* TiPdGe in P-62m, (10-10) surface, 7.6 Å film: PBEsol vacuum work function 4.35 eV
* HLaO in P4/nmm: HSE06 calculated largest spacing between adjacent energy levels near the Fermi level 3.429 eV, calculated occupied-unoccupied gap 3.429 eV
* α-TeO2 in P41212, neutral Te vacancy, 24-atom cell, O-rich: PBE (remark: doubtful: it includes the strain energy of another functional's geometry) defect formation energy 1.96 eV
* CNNb2 in Imm2, N-site S (S_{N}), on 1 of 8 sublattice sites: r2SCAN a-axis lattice constant 3.029 angstrom, unit-cell edge length b 5.783 angstrom, c-axis lattice parameter 5.244 angstrom, doped-site bond distance d_avg, averaged over the 6 nearest neighbours 2.386 angstrom, volume change per atom 2.723 %
* CMoNTi3 in Imm2, (010) surface plane, 4.2 Å thick film: PBEsol surface energy γ 2.09 J m⁻²
* CCs2GeS in P-6m2: PET-OMAD-S (machine-learned potential) wavenumber of the lowest-lying optical phonon at the Brillouin zone centre (negative if imaginary) 23.44 cm^-1
* HfTe2 in P-3m1: PBE+D3(BJ) ΔE_f -0.82 eV per atom
* As5Ga4In4P2Sb in Fmm2: PBE mass per unit volume 5.061 g/cm³, mean nearest-neighbour distance 2.535 angstrom, a-axis lattice constant 8.420 angstrom, unit-cell edge length b 8.424 angstrom, c-axis lattice parameter 23.99 angstrom, mean bond length at the As site for 4-fold coordination 2.587 angstrom
* MoNbSSe3 in P3m1: PBE+rVV10L (remark: doubtful) N(E) within ~0.4 eV of E_F 0.376 states/eV per atom
* CCaO in I4mm, (100) surface plane, 5.4 Å thick film: PBEsol vacuum work function 2.63 eV
* MoN in P3m1, neutral O at an interstitial site (O_{i}), Mo-rich environment, 36 atoms per supercell: LDA (remark: doubtful: it includes the strain energy of another functional's geometry) defect formation energy 3.26 eV
* CGeSi2 in Pm, neutral Ge vacancy (V_{Ge}) (site 1 of 2), supercell of 32 atoms: PBEsol maximum host-atom displacement Δr_max 0.541 angstrom
* Hg6O7Si2, Hg-site Zn (Zn_{Hg}) (site 2 of 2) in a sheet, dopant: Zn, 8.33%: PBE vertical height h between the lowest and highest atoms 4.259 angstrom, d_avg (doped site to nearest atom) 1.813 angstrom, areal strain based on area per atom 0.626 %
* CuPt-ordered GaAlAs2 in R3m, (11-20) surface, 8.0 Å film: PBEsol surface energy γ 0.74 J m⁻²
* GeSiCSn in R3m: PBEsol N(E) within ~0.2 eV of E_F 0.051 states/eV per atom
* AlInN4ScY in Cm: PBEsol (remark: doubtful) hole conductivity effective mass (directional harmonic mean) 2.048 m_0
* Br5Cl3Cs12O2 in R32: SevenNet-0 (machine-learned potential) compression modulus 10 GPa
* AsCa3Cl3 in Pm-3m, Cl-site O (O_{Cl}), on 1 of 12 sublattice sites: LDA (remark: doubtful) substitutional energy 1.04 eV
* CdCl2 in C2/m: HSE06@PBE calculated largest spacing between adjacent energy levels near the Fermi level 4.751 eV, calculated occupied-unoccupied gap 4.751 eV [experiment: CdCl2 (phase not stated): band gap 6.7 eV (35 K, approximate, onset of interband transition above exciton peak, reflectance)]
* CrMo3N6Ti2 in P-31m: PBE mass per unit volume 7.484 g/cm³, mean nearest-neighbour distance 2.116 angstrom, a-axis lattice constant 4.916 angstrom, c-axis lattice parameter 5.508 angstrom, mean bond length at the Cr site for 6-fold coordination 2.091 angstrom, mean bond length at the Ti site for 6-fold coordination 2.107 angstrom
* Cl5Cu2Li3 in C2/m: MACE-MPA-0 (machine-learned potential) polycrystalline shear modulus in the Voigt-Reuss-Hill approximation 9.04 GPa, polycrystalline Young's modulus (Hill) 23.17 GPa, Γ-point frequency of the computational cell's topmost phonon branch 372.0 cm^-1, ν_H 0.281, longitudinal acoustic velocity (polycrystalline average) 3.399 km/s, speed of sound (shear waves, polycrystal) 1.875 km/s
* CSiZr2 in Pmc21: r2SCAN N(E) within ~0.4 eV of E_F 0.284 states/eV per atom
* ordered Hf0.25Zr0.75N in Pm-3m: r2SCAN N(E) within ~0.4 eV of E_F 0.319 states/eV per atom, ΔH_mix relative to HfN (Fm-3m) and ZrN (Fm-3m) 3.314 meV atom⁻¹
* GaInS3 in Cm: PET-OMAD-S (machine-learned potential) wavenumber of the lowest-lying optical phonon at the Brillouin zone centre (negative if imaginary) 39.58 cm^-1
* ordered In0.5Ga0.5Se in P-3m1, free-standing 2D crystal, 2-layer: PBE+D3(BJ) calculated band gap E_g 1.12 eV
* Al5P3As2 in R3m, (11-20) surface, 7.9 Å film: PBE ionization potential (IP) 5.72 eV
* CoNi2Pt3 in P4/mmm: EAM (force field) volume per atom 12.7 Å³ per atom
* WC-type NbN in P-6m2: LDA (remark: doubtful: it includes the strain energy of another functional's geometry) ΔE_f -1.78 eV per atom [experiment: NbN (phase not stated): formation enthalpy -59 kcal/mol (298 K)]
* NbS2Se2W in P-6m2: PBE (remark: doubtful) N(E) within ~0.4 eV of E_F 0.391 states/eV per atom
* hexagonal Li3P in P63/mmc: PBE+D3 calculated lowest direct band-gap energy E_dir 2.253 eV
* AsGa7Sb6 in R3m, Sb-site Se (Se_{Sb}) (site 2 of 6), dopant: Se, 5.56%: r²SCAN+rVV10 N(E) within ~0.4 eV of E_F 0.085 states/eV per atom
* HfTi3O8 in Cmmm, V substituting for Ti (site 1 of 2), 1 in 6: PBE total spin moment per cell 1 μB, largest single-site spin moment (m_max) 0.874 μB